DFT results

- wurtzite AlN in P63mc, Ca on Al's site next to Hf on Al's site, charge 0, atom: Ca with 4 N at 2.19 to 2.23 Å, part of the defect: PBEsol ΔSCF on r²SCAN geometries (remark: such values missed their lab check, which had only other elements) core-level Ca 2p binding-energy shift (relative to Ca on Al's site at charge -1) 0.62 eV
- amorphous Ga-Zn mixed oxide with a molar Ga-to-Zn ratio of 5:1, O atom (neighbours Ga at 1.85 Å (which has 4 O), Ga at 1.86 Å (5 O), Ga at 1.92 Å (5 O)), defect-free, quenched sample 5: HSE06 ΔSCF on r²SCAN geometries (remark: not checked against measurements; a learned potential made the glass) core-level O 1s binding-energy shift (relative to its element's mean in the defect-free film) -0.15 eV
- gas-phase dissociative electron attachment e⁻ + La(NMe2)3 → La(NMe2)2⁻ + NMe2: ωB97M-V//ωB97X-D3(BJ) (remark: not checked against measurements) thermochemical threshold energy at 0 K 2.87 eV
- excess Mg atom in non-crystalline HfO2, charge +2, mean over cells' lowest sites: DFT (r2SCAN) (remark: this method missed its lab check; a learned potential made the glass) distance from Mg to its nearest atom 1.95 Å
- amorphous indium gallium zinc oxide with an atomic ratio of In:Ga:Zn = 3:1:1, O atom (bonded to 2 In and 1 Ga; to 3 In and 1 Ga without the defect; 2.47 Å from the defect) at an O vacancy holding two H (charge +2; as one H on metal and a hydroxyl; the missing O was bonded to 4 In; nearest metals In at 2.1 Å, In at 2.5 Å, In at 2.6 Å, In at 3.1 Å and In at 3.7 Å): HSE06 on r²SCAN geometries (remark: such values missed their lab check; a learned potential made the glass) quadrupole coupling C_Q of ¹⁷O 5.25 MHz
- gas-phase reaction InF3(py) → InF3 + pyridine, py: pyridine: a collision-limit estimate on r²SCAN-D4//PBE0-D3(BJ) (remark: not checked against measurements) log10 of an upper bound on the high-pressure rate constant in s⁻¹ (200 °C) 0.7, log10 of an upper bound on the high-pressure rate constant in s⁻¹ (300 °C) 3.7, log10 of an upper bound on the high-pressure rate constant in s⁻¹ (400 °C) 5.8
- amorphous In-Ga mixed oxide with a molar In-to-Ga ratio of 2:1, Ga atom (bonded to 5 O; 3.92 Å from the defect) at an O vacancy holding one H (charge -1; as H on metal; the missing O was bonded to 1 In and 2 Ga; nearest metals In at 1.7 Å, Ga at 1.9 Å, Ga at 2.4 Å, In at 3.2 Å and Ga at 3.4 Å): HSE06 on r²SCAN geometries (remark: such values missed their lab check; a learned potential made the glass; it may ionize in a larger cell; metals trap two of the electrons, and in HSE06 such forms are almost never as stable as charge +1) quadrupole coupling C_Q of ⁷¹Ga 13.0 MHz
- antiparallel bilayer of H-WTe2 sliding from AbA BaB to AbA CbC stacking, sites lettered from the bottom, anions in capitals: rev-vdW-DF2 (remark: not checked against measurements) lattice constant (fixed at the lone layer's) 3.531 Å
- the third transition state in the aqueous cleavage of the Si-Si bond of SiF3-SiH2CH3 (a cluster model of carbon-doped silicon) by HF2⁻, 3 further explicit waters, etchant at 1 mol/L, associative path; at this point: Si-Si breaks and 2 H transfers: ωB97M-V/SMD//B3LYP-D4 Si-Si Wiberg bond order (bond to the leaving group) 0.27, intrinsic atomic orbital charge on the central Si 1.96 e, intrinsic atomic orbital charge on the leaving Si 0.22 e
- adsorbate-free Rh(111), C atom (bonded to H, 2 C and Ru; C-C 1.49 to 1.50 Å, C-Ru 2.16 Å) of intact adsorbed RuCp2, coverage 1.01 per nm²: r²SCAN on r²SCAN+rVV10 geometries (remark: partly dissociated, with a bond stretched by over 18%; at best metastable, as a reacted form is lower) Bader charge of C (ground state) -0.11 e, Bader charge of C (with the core hole, counting its charge) -1.06 e, adsorbate's gain of Bader electrons with the core hole (which overstates the charge transfer) 0.90
- Zn on Hf's site near the interface of amorphous HfO2 on amorphous In3GaZn2O8, 0.9 Å into the amorphous HfO2 from interface 2, at a site bonded to 8 O: HISS (remark: one site in one model; a metastable level in HSE06; the same calculation in HSE06 missed its lab check) transition level above valence band of amorphous In3GaZn2O8 (-1/-2) 1.89 eV
- hydroxylated (-111)-oriented monoclinic HfO2 surface with 2.3 × 10¹⁴ terminal and 2.3 × 10¹⁴ bridging OH per cm², band of the antisymmetric C-H stretch of CH2 bonded to two C (mixed with the antisymmetric C-H stretch of CH2 bonded to C and Si; one mode per cell) at the reacting site after the step O-H* + Si(nPr)Cl3 → O-Si(nPr)Cl2* + HCl, 1.3 nm² cell: DFT-PBEsol (remark: not checked against measurements; the product may have lower forms; rough, from few k-points) infrared intensity (per cell, summed over both in-plane directions) 0.2 km/mol